{"formula": "CSi3", "sg": "P2/m", "xc": "DFT-r2SCAN", "mean distance from the C site to its 4 nearest neighbours [Å]": 1.836}
{"formula": "monoclinic CSi4", "sg": "C2/m, #12", "xc": "DFT-r2SCAN", "mean distance from the C site to its 4 nearest neighbours [Å]": 1.972}